PW6B95-D3(BJ)//ωB97X-D3(BJ) gives an intermediate of the gas-phase oxidative addition RhCl3 + SiH4 → RhH(SiH3)Cl3 (singlet, with both the old and the new bonds) (remark: not checked against measurements; a ground state's spin is unsure) a 298 K enthalpy referenced to the isolated reactants of -65.8 kJ/mol.